| Compound | Symmetry | System | Theory | Workfunction [eV] |
|---|---|---|---|---|
| CaZrP(100) | No. 129 | 10.2 Å film | GGA-PBEsol | 3.42 |
| V2Ni3 | Cmcm | (100) surface, 6.3 Å film | r²SCAN | 4.48 |